Within r²SCAN+rVV10, VCu₂Cs₂Te₄ (C222) is found to have a calculated band gap of 0.00 eV.